DFT results

With LDA, we obtain for intermetallic ZnSnBi₂ (I4̄2d, no. 122) (remark: doubtful: it includes the strain energy of another functional's geometry) a heat of formation of 0.13 eV per atom.